Simulation summary

1. Mg2Sc3Ni3 (P63/mcm), Co on the Ni site, site fraction 1/12: HSE06 density of states within about 0.4 eV of the Fermi level 0.612 states/eV per atom
2. Pd7SeTe8 (Cm), long dopant–dopant distance: r2SCAN-L density of states within about 0.4 eV of the Fermi level 0.574 states/eV per atom
3. PbRu2TiO6 (R3): HSE06 (remark: doubtful: the run may have ended in a false, metastable or unconverged electronic or spin state) density of states within about 0.4 eV of the Fermi level 0.103 states/eV per atom, spin polarisation near the Fermi level -90.17 %, largest spin moment on one atom 1.105 μB
4. SrRhPdP2 (I-4m2), Li on the Pd site, site fraction 1/5: HSE06 density of states within about 0.4 eV of the Fermi level 0.430 states/eV per atom
5. Sr2NiSi3 (Pmm2), Cu on the Ni site, site fraction 1/4: vdW-DF3-opt2 density of states within about 0.4 eV of the Fermi level 0.404 states/eV per atom
6. PtPd4Cu3 (Pmma), neutral Cu-on-Pt antisite defect, 32 atoms per supercell: HSEsol density of states within about 0.4 eV of the Fermi level 0.426 states/eV per atom
7. L12 NbRu3 (Pm-3m), Zn on the Nb site, site fraction 1/8: r2SCAN+SOC density of states within about 0.4 eV of the Fermi level 1.073 states/eV per atom
8. Ta19VMo12 (I4mm): TPSS density of states within about 0.4 eV of the Fermi level 0.902 states/eV per atom
9. TaSiGe2 (P-4m2): r2SCAN density of states within about 0.4 eV of the Fermi level 0.691 states/eV per atom
10. V10Ge7 (P-31m), neutral Ge self-interstitial, 34 atoms per supercell: r2SCAN+SOC density of states within about 0.4 eV of the Fermi level 0.750 states/eV per atom
11. CaRuIrSi2 (I-4m2), neutral Si-on-Ru antisite, 25-atom cell: r2SCAN-L density of states within about 0.4 eV of the Fermi level 0.415 states/eV per atom
12. BaLa5Sb6 (C2/m), Hf on the La site (site 3 of 3), site fraction 1/15: PBEsol density of states within about 0.4 eV of the Fermi level 0.427 states/eV per atom
13. Sr2TiOsO6 (Fm-3m): r2SCAN+D3(BJ) density of states within about 0.4 eV of the Fermi level 0.469 states/eV per atom
14. Mg3Rh3In (R-3m), neutral In-on-Mg antisite defect, 28 atoms per supercell: HSE06 density of states within about 0.4 eV of the Fermi level 0.204 states/eV per atom
15. Y2IrIn (P4/mmm), neutral In-site vacancy, 32 atoms per supercell: PBEsol density of states within about 0.4 eV of the Fermi level 0.589 states/eV per atom
16. WTiO4 (I-4m2), F on the O site (next to 2 Ti and 1 W), dopant: F, 25%: HSE06 density of states within about 0.4 eV of the Fermi level 0.206 states/eV per atom
17. V3PdCu (I4mm): PBEsol density of states within about 0.4 eV of the Fermi level 0.909 states/eV per atom
18. TaMo3Se8 (Pmm2): r2SCAN+D3(BJ) density of states within about 0.4 eV of the Fermi level 0.293 states/eV per atom
19. Cr3Rh4 (C2/m), Mn on the Cr site (next to 5 Cr and 7 Rh), dopant: Mn, 8.33%: PBEsol (remark: doubtful) density of states within about 0.4 eV of the Fermi level 1.190 states/eV per atom, spin polarisation near the Fermi level -1.52 %, net spin moment of the cell 0.815 μB, largest spin moment on one atom 2.159 μB
20. SnSi3 (P3m1), neutral Si vacancy (site 4 of 9), 36-atom cell: HSE12 density of states within about 0.4 eV of the Fermi level 0.170 states/eV per atom
21. MnAuGa2 (Pmma): r2SCAN density of states within about 0.4 eV of the Fermi level 0.404 states/eV per atom, spin polarisation near the Fermi level -15.84 %, largest spin moment on one atom 3.266 μB
22. Sc2IrCo3 (R-3m), neutral Sc vacancy, 24-atom cell: optPBE-vdW density of states within about 0.4 eV of the Fermi level 1.226 states/eV per atom, spin polarisation near the Fermi level -30.57 %, net spin moment of the cell 7.654 μB, largest spin moment on one atom 0.742 μB
23. FeAl3Si2 (I4cm), neutral Fe-site vacancy, 24 atoms per supercell: AM05 density of states within about 0.4 eV of the Fermi level 0.343 states/eV per atom
24. A15 Nb3Si, Li on the Nb site, site fraction 1/24: PBEsol density of states within about 0.4 eV of the Fermi level 0.912 states/eV per atom
25. Ti4Cu3O12 (Im-3), Hf on the Ti site, site fraction 1/8: PBEsol density of states within about 0.4 eV of the Fermi level 0.298 states/eV per atom
26. HfPt4Se10 (P-3m1): rev-vdW-DF2 density of states within about 0.4 eV of the Fermi level 0.212 states/eV per atom
27. Y5Ge3 (P63/mcm), Sc substituting for Y (8-fold site), 1 in 20: LDA density of states within about 0.4 eV of the Fermi level 0.690 states/eV per atom
28. CoCu5Al4 (C2/m), neutral Co-on-Cu antisite defect (next to 5 Al, 2 Co and 4 Cu), 30 atoms per supercell: PBEsol density of states within about 0.4 eV of the Fermi level 0.542 states/eV per atom, spin polarisation near the Fermi level -26.46 %, net spin moment of the cell 3.499 μB, largest spin moment on one atom 0.946 μB
29. MoAl5 (C2/c), Co on the Al site (next to 9 Al and 3 Mo), site fraction 1/30: HISS density of states within about 0.4 eV of the Fermi level 0.136 states/eV per atom, spin polarisation near the Fermi level -3.50 %, net spin moment of the cell 1.804 μB, largest spin moment on one atom 1.819 μB
30. ordered Ta0.5Nb0.5W3 (Cmmm), neutral Ta-on-Nb antisite defect, 32 atoms per supercell: r2SCAN density of states within about 0.4 eV of the Fermi level 0.393 states/eV per atom
31. HfTaS2Se2 (P3m1), Te on the S site (next to 3 Hf), site fraction 1/8: r2SCAN density of states within about 0.4 eV of the Fermi level 0.342 states/eV per atom
32. Lu3TlC (Pm-3m), Cl on the C site, site fraction 1/8: AM05 density of states within about 0.4 eV of the Fermi level 0.286 states/eV per atom